DFT results

trigonal Ag2HPO4 (P3_112), nickel-on-silver substitution (Ni_Ag) (5-fold site), 1 in 6
functional: r2SCAN
remark: doubtful: the moment doesn't fit the electron count, so bands are partly filled on this k-mesh
calculated maximum gap around the Fermi energy: 1.067 eV
calculated HOMO-LUMO gap: 0.000 eV